Computed values

Zr2Pt2Se5Te3 (Pm), -1.6% uniaxial deformation along [100]
functional: r2SCAN+rVV10
largest Se–ligand distance in the first coordination shell: 2.789 Å
mean transverse strain ε_trans: 0.383 %

VReSe4 (Cm), at 2 GPa
functional: r2SCAN+D3(BJ)
largest Se–ligand distance in the first coordination shell: 2.577 Å
relative volume change: -4.348 %

TaCoSe5 (Cmcm), +2.25% uniaxial strain along [100]
functional: r2SCAN+rVV10
largest Se–ligand distance in the first coordination shell: 2.657 Å
mean transverse strain ε_trans: -0.716 %

Y4SeTe5 (C2/m), (010)-plane biaxial strain: +2.4%
functional: DFT-r2SCAN
largest Se–ligand distance in the first coordination shell: 3.198 Å
ε_⊥ (normal to the (010) plane): -1.089 %

selenium (Se) (Cmme), at 6 GPa
functional: r2SCAN+D3(BJ)
largest Se–ligand distance in the first coordination shell: 2.225 Å
relative volume change: -27.21 %

SnGe3Se3Te (Amm2)
functional: DFT-HSE06
largest Se–ligand distance in the first coordination shell: 3.383 Å

NbPt2Se4Te2 (Cm), +0.5% uniaxial strain along [010]
functional: r2SCAN+rVV10
largest Se–ligand distance in the first coordination shell: 2.670 Å
mean transverse strain ε_trans: -0.215 %

Ge4SeTe3 (Pmc21), +3% biaxial strain in the (001) plane
functional: r2SCAN+rVV10
largest Se–ligand distance in the first coordination shell: 2.677 Å
ε_⊥ (normal to the (001) plane): 0.174 %